[r2SCAN] Sb3Si3Ti10 [P-62m]: plasma frequency = 2.16 eV, rms Fermi velocity = 2.09 ×10⁵ m/s, resistivity times mean free path = 24.8 ×10⁻¹⁶ Ω m², lowest plasma frequency = 1.39 eV, highest plasma frequency = 3.18 eV, resistivity times mean free path along best axis = 13.2 ×10⁻¹⁶ Ω m²
[r2SCAN] La2Y [P-3m1]: plasma frequency = 3.29 eV, rms Fermi velocity = 3.59 ×10⁵ m/s, resistivity times mean free path = 17.6 ×10⁻¹⁶ Ω m², lowest plasma frequency = 3.07 eV, highest plasma frequency = 3.40 eV, resistivity times mean free path along best axis = 16.3 ×10⁻¹⁶ Ω m²